{"formula": "AuTa4", "sg": "Fmmm", "xc": "r2SCAN", "cell volume per atom [Å3/atom]": 17.8}